Computed values

Crystal & Space group & System & Theory & Surface energy per unit area [J m-2] \\
\hline
Ba2Si & Pnma & (010) surface, 10.5 Å film & DFT (r2SCAN) & 0.5 \\